Crystal, Space group, System, Theory, Remark, Result, expt.
magnesium silver aluminum selenide (Mg2AgAlSe4), "I-42m, #121", +0.8% biaxial strain in the (001) plane, HISS, -, volume 25.5 Å³/atom, -
ScCdNi4 intermetallic, "F-43m, #216", "+2% uniaxial strain along [001], other dimensions held", MACE-MPA-0 (machine-learned potential), -, strain energy 3.386 meV per atom; σ_uniaxial (tensile > 0) 3.861 GPa, -
SrMgCu2Hg2 intermetallic, "P-3m1, #164", -, r2SCAN, -, DOS within ~0.2 eV of EF 0.401 states/eV per atom, -
NaHS, I4/m, -2.4% biaxial strain in the (001) plane, PBEsol+D3, -, strain energy 4.532 meV per atom; ⟨σ∥⟩ (tension positive) -1.745 GPa, -
AgZn2Ga intermetallic, "R3m, #160", +3.38% shear strain between [1-100] and [11-20], PET-MAD-S 1.6 (machine-learned potential), -, strain energy 0.857 meV per atom; tangential stress 0.502 GPa, -
strontium tantalum vanadium oxide (Sr3TaVO8), "R3m, #160", -, TM, doubtful, electron band mass 5.27 mₑ, -
HgMn2SeTe2, "Cm, #8", -, PBEsol, not the ground state, volume 29.4 Å³/atom, -
BaAl2TiO6, R-3, -, mTASK, -, electron band mass 2.84 mₑ, -
YWN3, Ama2, -, PBEsol, -, "lowest q = 0 optical phonon frequency ν_opt (minus sign if imaginary) 67.01 cm-1; direction-averaged optical dielectric constant 7.532; n_avg (long-wavelength limit, mean over directions) 2.744", -
BaTiN2, I-42d, at 10 GPa, r2SCAN, without LO-TO splitting, highest-frequency Γ mode without LO–TO splitting 900 cm-1, -
HfS3, P21/m, -, LDA, -, lowest q = 0 optical phonon frequency ν_opt (minus sign if imaginary) 77.40 cm-1, -
Cs2MgPbSeS3, Cm, -, HSE06, -, volume 32.0 Å³/atom, -
Co4Ni, I4/m, -, r2SCAN, -, DOS within ~0.4 eV of EF 0.892 states/eV per atom; DOS spin polarization near EF -71.36 %; highest Γ-point phonon frequency of the simulation cell 258.6 cm-1; maximum atom-resolved spin moment 1.942 μ_B, -
scandium palladium arsenide (ScPdAs), "F-43m, #216", -, EV93, -, ne − no 0.000, -
PRhF6, "R-3, #148", -, HSE06, -, maximum atom-resolved spin moment 1.761 μ_B, -
indium selenide (InSe), "C2/m, #12", -1.5% biaxial strain in the (100) plane, HSE06+D3, -, calculated smallest valence-to-conduction band gap at the same k-point 2.127 eV, "unstrained InSe (rhombohedral, R3m): smallest direct gap 1.35 eV"
MgV2Rh3 intermetallic, "P4/mmm, #123", -, BLYP+SOC, -, DOS within ~0.2 eV of EF 1.177 states/eV per atom, -
InGa2P2As, I-4m2, at 0.5 GPa, PBEsol, -, lowest q = 0 optical phonon frequency ν_opt (minus sign if imaginary) 69.22 cm-1; average κL at room temperature 32.28 W/m·K; lattice thermal conductivity perpendicular to the c axis at room temperature 34.83 W/m·K; mean κ_lat of the monoisotopic crystal at room temperature 32.81 W/m·K, -
TiGaB, P-6m2, -, HISS, -, DOS within ~0.4 eV of EF 0.143 states/eV per atom, -
Ti6AgGa intermetallic, "P-6m2, #187", -, MS1, "doubtful: the average over energy may be far from the value at the Fermi level itself, and can even change the other way", DOS within ~0.2 eV of EF 1.470 states/eV per atom, -
tantalum titanium carbide (TaTi5C3), "P31m, #157", -, TPSS, -, DOS within ~0.2 eV of EF 0.910 states/eV per atom, -
tin carbide (Sn4C5), "I4/m, #87", -, PBEsol, without LO-TO splitting, highest-frequency Γ mode without LO–TO splitting 509 cm-1, -
MoNiAl2 intermetallic, "Fm-3m, #225", +2% biaxial strain in the (001) plane, BEEF-vdW, -, basal-plane ρλ 7.257 10⁻¹⁶ Ω m²; c-axis resistivity–mean free path product 7.365 10⁻¹⁶ Ω m²; ⟨σ∥⟩ (tension positive) 3.822 GPa, -
InZnGaAl2 intermetallic, "I4mm, #107", -, PET-OMAD-S (machine-learned potential), -, ΔEf 0.05 eV per atom, -
copper zinc hafnium selenide (Cu2ZnHfSe4), "I-4, #82", -, r2SCAN, -, ΔEf -0.75 eV per atom, -
Zr2Pd2LiAg intermetallic, "Amm2, #38", -, HSE06, -, volume 17.6 Å³/atom, -
magnesium platinum carbide (Mg2Pt6C), "Fm-3m, #225", -, PBEsol, -, volume 14.4 Å³/atom, -
wurtzite InAs, -, +0.8% uniaxial strain along [0001], rev-vdW-DF2, -, strain energy 0.509 meV per atom; σ_uniaxial (tensile > 0) 0.687 GPa, -
NaIn2GaI4, P2/m, +0.75% uniaxial strain along [001], TPSSh, -, calculated smallest valence-to-conduction band gap at the same k-point 1.934 eV, -
lithium silver titanium sulfide (Li2Ag2TiS4), "I-42m, #121", -, r2SCAN, -, harmonic average of the effective mass of holes over crystal directions 0.800 mₑ, -
MgZn2S2Te, Imm2, -1.6% uniaxial strain along [100], DD-r2SCANH, -, calculated VBM–CBM gap 2.40 eV, -
tantalum gallium silicide (Ta4GaSi), "I422, #97", -, WC, -, volume 16.3 Å³/atom, -